First-principles data

Q: What does vdW-DF-cx give for Sb4GaN4As [I-4m2, no. 119] (remark: doubtful)?
A: The N(E) within ~0.2 eV of E_F is 0.357 states/eV per atom.

Task: estimate the PBEsol result for HfZr2Ru4Ge2Si2 [Immm, no. 71].
Answer: ΔE_f -0.76 eV atom⁻¹